Simulation summary

[r2SCAN meta-GGA] an extra Ta atom in amorphous Si2N2O, charge +3, Fermi level at mid-gap, mean over cells' lowest sites (remark: not checked against measurements; a learned potential made the glass; the guest binds to a flaw of the glass in some cells): solution energy referenced to bulk Ta = 4.77 eV, E_sol (ref. free Ta atom) = -3.14 eV